Calculated properties

When AgSbTi2O6 (R3, #146) (ε_biax = -1.5% in the (0001) plane) is calculated with DFT (PBE), the electron band mass is 1.25 m₀.

We ran r²SCAN+rVV10 on ordered Zr0.25Ti0.75O2 (C222, #21) (+1% axial strain in the [010] direction) and found that its electron band mass is 0.71 m₀.

When AlTaO4 (Pbcn) is calculated with DFT (PBE), the electron band mass is 0.91 m₀.

We ran DFT (r2SCAN) on Cd6Se3TeS2 (P2, #3) and found that its electron band mass is 0.09 m₀.

When MgZnGe2O6 (R3) is calculated with DFT (PBEsol), the electron band mass is 0.28 m₀.

We ran rSCAN on GeSi2N4 (P2_1/m, #11) and found that its electron band mass is 0.41 m₀.

When La2ScYO6 (P4/mmm, #123) is calculated with DFT (PBE) (remark: doubtful), the electron band mass is 2.11 m₀.

When BAlAsBi (P3m1, #156) is calculated with PBE+D4 (remark: doubtful: the gap is so narrow that the bands may be inverted), the electron band mass is 0.05 m₀.

When GeHf2O6 (C2) is calculated with DFT (PBEsol), the electron band mass is 0.59 m₀.

When ordered Sn0.5Ge1.5SiN4 (Pm, #6) is calculated with DFT (LDA), the electron band mass is 0.34 m₀.

We ran GLLB-SC on KO3Br (R3m) (-2% biaxial strain in the (0001) plane) and found that its electron band mass is 0.99 m₀.

We ran PBEsol+D3(BJ) on K2SeBr6 (Fm-3m, #225) (-1% axial strain in the [110] direction) (remark: doubtful) and found that its electron band mass is 0.25 m₀.